Computed values

Q: What does HSE06 on r²SCAN+rVV10 geometries give for tetragonal Hf0.5Zr0.5O2:Si (P42/nmc, Si at 6.25% of cations) (epitaxially strained to the (001) plane of the polar phase at 0% biaxial strain, in its own lowest-energy orientation, single Hf15Zr15Si2O64 SQS) (remark: not checked against measurements; the tetragonal cell is distorted, and is tetragonal only on average)?
A: The theoretical band gap (counting any defect levels) is 5.87 eV.

Q: What does DFT-PBEsol give for interstitial-type O defect in an electrode/dielectric/electrode stack of TiN(111) and amorphous HfO2 with 5.2 more O per square nanometre (separation of 1.3 Å from the electrode's top atomic plane facing interface 1, areal concentration 8.6×10¹³ cm⁻²) (remark: one site in one model; the defect moves or rebonds away from this site)?
A: The number of Bader electrons that the electrode gains from the defect is -0.64 and the Bader charge of the O atom is -1.32 e.

Task: estimate the transition-state theory on HSE06-D3(BJ)//r²SCAN+rVV10 result for the reaction N-H* + Hf(NEtMe)4 → N-Hf(NEtMe)3* + HNEtMe (Hf(NEtMe)4 = tetrakis(ethylmethylamido)hafnium) at a full inhibitor layer of butanal (bound by butanal → C4H8O*; 0.9 per nm²) on amorphous Si3N4 surface with 4.3 NH2 nm⁻² and 4.3 NH nm⁻² (10 Pa gas pressure, 1.16 nm² cell) (remark: not checked against measurements; crowded by its periodic images; its edge-sharing tetrahedra may be unusually reactive; one patch of a glass that a learned potential made; the slab has a lower form; with estimated vibrations).
Answer: log10 of the net rate per site in s⁻¹, ignoring competing reactions (150 °C) 3.6, log10 of the net rate per site in s⁻¹, ignoring competing reactions (250 °C) 2.0 and log10 of the net rate per site in s⁻¹, ignoring competing reactions (350 °C) 0.8

Task: estimate the r²SCAN+rVV10 result for a shorted capacitor of polar (Pca21) ZrO2 (001) between W(110) electrodes (6 cation planes thick, bcc W strained to fit the film, abrupt single-domain model, polarization counted from cubic fluorite, at the interface that the polarization points away from) (remark: not checked against measurements).
Answer: areal density of contacts from the film's O to the electrode's W 17.5 per nm², shortest length of contacts from the film's O to the electrode's W 2.04 Å, mean length of contacts from the film's O to the electrode's W 2.16 Å, areal density of contacts from the film's Zr to the electrode's W 28.8 per nm², shortest length of contacts from the film's Zr to the electrode's W 2.99 Å and mean length of contacts from the film's Zr to the electrode's W 3.47 Å